Calculated properties

Formula, System, Method, Remark, Result
aluminum on the silicon site near the interface of Si3N4 on polar-face Al0.25Ga0.75N, "0.8 Å into the amorphous Si3N4 from interface 2, the N face, (000-1), of Al0.25Ga0.75N against Si3N4, at a site bonded to 4 N", HISS, one site in one model; the same calculation in HSE06 missed its lab check, 0/-1 CTL relative to the Al0.25Ga0.75N VBM 1.44 eV
interface-adjacent O interstitial in the Al2O3/Al0.25Ga0.75N(0001) heterostructure, "5.9 Å into the Al0.25Ga0.75N from interface 1, the Ga face, (0001), of Al0.25Ga0.75N against Al2O3, bonded to 1 Al + 3 Ga at charge +2, bonded to 1 Al + 2 Ga at charge -2", HSE06 hybrid DFT, one site in one model; a metastable level; includes a wider rearrangement of the stack; the defect moves or rebonds away from this site; this method missed its lab check, +2/+1 CTL relative to the Al0.25Ga0.75N VBM 1.60 eV; (+2/+1) charge transition level below the CBM of Al0.25Ga0.75N 2.12 eV; thermodynamic charge-state transition energy (+2/+1) measured from the valence band top of amorphous Al2O3 1.80 eV; depth of the (+2/+1) defect level below the conduction band edge of amorphous Al2O3 3.64 eV; +1/0 CTL relative to the Al0.25Ga0.75N VBM 1.59 eV; (+1/0) charge transition level below the CBM of Al0.25Ga0.75N 2.13 eV